Simulation summary

Mn substituting for Si at the coincidence interface of C54 TiSi2(001) with Si-terminated 3C-SiC(111), solute density one per 0.59 nm², 3:7 coincidence cell, 10.7° rotation, SiC strained by 1.6% and 1%, cell setting with a shortest and c longest by RPBE (remark: the same calculation in r2SCAN missed its lab check; an idealized interface, with no sites tried inside the SiC; includes a transfer of charge that parted faces wouldn't have) -> Δ(2γ_int) per solute atom in the Rice-Wang model, solute on the SiC fracture surface (negative = embrittling) 1.42 eV
the gas-phase dissociation P(OEt)3⁺ → P(OEt)2 + OEt⁺ (rearranged) by ωB97M-V//ωB97X-D3(BJ) (remark: not checked against measurements) -> dissociation energy at 0 K 2.33 eV
amorphous In-Ga-Zn oxide (In:Ga:Zn = 1:3:2), O atom (bonded to 2 Ga and 1 Zn; 2.69 Å from the defect) at an O vacancy (charge +2; the missing O was bonded to 3 Ga; nearest metals Ga at 1.9 Å, Ga at 1.9 Å, Ga at 2.4 Å, Zn at 2.7 Å and Zn at 3.1 Å) by r2SCAN meta-GGA (remark: not checked against measurements; a learned potential made the glass; without the cell's charged background, about 0.2 eV higher per unit of positive charge; with the core hole its sign may differ) -> initial-state O 1s core-level binding energy shift relative to the O average in the defect-free film 0.42 eV, ΔE_B(O 1s, initial state) with respect to the same site in the defect-free cell 0.51 eV
arsenic dangling bond backed by two gallium atoms in the vicinity of the interface of Al2O3 with arsenic-terminated GaAs(001), 0.7 Å into the GaAs from interface 1, the upper As-terminated (001) face of GaAs against Al2O3, total charge 0, reaction: among the atoms of As• + H2O, a step that breaks O-H and forms As-H and Al-O by RPBE (remark: one path at one site in one model; the reactants have a lower arrangement; not checked against measurements) -> E_IS relative to neutral DB + H2O(g) 0.16 eV
Ru_n (n = 4) on an α-cristobalite SiO2(101) slab carrying 4.9 surface NH2 groups/nm², most favorable adsorption geometry found, cluster unreacted with the surface by HSE06+D3(BJ)//r2SCAN+rVV10 (remark: the same calculation in r2SCAN+rVV10 missed its lab check; may include a change of the surface itself; an atom lies within the surface; includes the cost of raising sunken adatoms to the surface; the program warned about an electronic state; the surface is metastable, as it has a lower form; the flat form isn't level) -> E_b = [n E_adatom/slab − E_cluster/slab − (n − 1) E_slab]/n 1.08 eV
gas-phase dissociation PH(OMe) → P(OMe) + H by r2SCAN-D4//ωB97X-D3(BJ) (remark: not checked against measurements) -> bond cleavage energy at 0 K 3.07 eV
hexafluorobutadiene adsorbed on amorphous Al2O3 with 7.2 F per nm², adsorbed without dissociation, 0.90/nm² by r2SCAN+rVV10 (remark: one small patch, and a learned potential made the glass; the surface is metastable, as it has a lower form) -> shortest interfacial F-Al bond, adsorbate F to substrate Al 2.03 angstrom, largest change in C-F bond length on adsorption 0.063 angstrom, largest Δr(C–C) upon adsorption -0.013 angstrom
Ni3SrGe2 (P6_3/mmc), (0001) surface orientation, in-plane transport direction orthogonal to [11-20], no grain boundaries, purely diffuse surface scattering by r2SCAN + a Boltzmann size-effect model (remark: not checked against measurements; its bulk resistivity comes from a calculation that missed its lab check) -> resistivity at 295 K for a film thickness of 5 nm 10.4 μΩ·cm, resistivity at 295 K for a film thickness of 10 nm 9.41 μΩ·cm, resistivity at 295 K for a film thickness of 20 nm 8.93 μΩ·cm
Cl-covered Si(001)-(2×1) whose reaction site has one Ge atom directly underneath, reaction H2(g) + Cl* → H* + HCl(g) (exchange with a surface group; the two bonds swap partners) at a surface Si atom, surface supercell of 2.36 nm² by transition-state theory on ωB97M-V//r2SCAN+rVV10 with a CCSD(T) cluster correction (remark: not checked against measurements) -> log10 of the reaction rate per free site in s⁻¹ from the gas at 1 Torr and 400 °C -12.1, log10 of the reaction rate per free site in s⁻¹ from the gas at 1 Torr and 600 °C -8.3, log10 of the reaction rate per free site in s⁻¹ from the gas at 1 Torr and 800 °C -6.0, log10 of the reaction rate per free site in s⁻¹ from the gas at 1 Torr and 1000 °C -4.3
Pca21-phase HfO2 with Zr on 25% of cation sites, the Zr dopants taking adjacent cation planes normal to the polar phase's c axis in succession, uniform P → −P switching, polar ↔ spacer layer conversion, unstressed Hf24Zr8O64 cell by DFT-LDA (remark: the same calculation in r2SCAN+rVV10 missed its lab check; another path to the same state is lower; real films switch at far lower fields) -> intrinsic coercive field for forward switching, from the steepest slope of the energy path 22.0 MV/cm, intrinsic coercive field from the maximum slope of the switching path, backward 22.0 MV/cm
zinc-blende InP (F-43m), Li on In's site, charge -2, no free-carrier scattering, 1e20 defects/cm³ by HSE06 (partly with r2SCAN force constants) + T-matrix and Boltzmann transport (remark: the same calculation in r2SCAN missed its lab check on dopants that give free carriers; the change in the bonds probably reaches beyond the atoms calculated) -> mean phonon-defect scattering rate τ⁻¹ at 0.5 THz from the mass perturbation V_M alone 0.038 ns⁻¹, mean phonon-defect scattering rate τ⁻¹ at 1 THz from the mass perturbation V_M alone 0.64 ns⁻¹, mean phonon-defect scattering rate τ⁻¹ at 1.5 THz from the mass perturbation V_M alone 3.7 ns⁻¹, mean phonon-defect scattering rate τ⁻¹ at 2 THz from the mass perturbation V_M alone 14 ns⁻¹, mean phonon-defect scattering rate τ⁻¹ at 3 THz from the mass perturbation V_M alone 71 ns⁻¹
attack by the O atom of aqueous NH2OH on SiO2 (modeled by the SiF3-OSi(OH)3 cluster) with rupture of the Si–O bond, explicit solvation by 3 further H2O, 1 mol dm⁻³ etchant, by an associative mechanism by ωB97M-V/SMD//B3LYP-D4 (remark: this method missed its lab check; a lower path may exist) -> Gibbs free energy barrier at 25 °C (largest rise from the reactants or any preceding minimum) 42.5 kJ/mol, log10(k_Eyring/s⁻¹) per bond at 25 °C with 1 mol/L etchant 5.3, decimal logarithm of the second-order Eyring rate coefficient per bond in dm³ mol⁻¹ s⁻¹ at 25 °C and infinite dilution 9.4